Calculated properties

r2SCAN meta-GGA run on NiSi [Pnma], Br migration by the interstitial mechanism, at rest Br takes a site of Si and pushes that atom out, at the highest saddle for diffusion in three dimensions, Br next to 3 Ni and 3 Si, host Si displaced off the lattice sites finished: Br Bader charge = -0.63 e, QTAIM atomic basin volume of Br = 17.5 Å³
r2SCAN meta-GGA run on trigonal Ni2Al3 intermetallic [P-3m1], Br_i, alternative low-energy site, Br coordinated by 6 Al and 1 Ni, host Ni displaced off lattice sites, 0.78 Å from the nearest ideal Ni site finished: Br Bader charge = -1.13 e, QTAIM atomic basin volume of Br = 22.9 Å³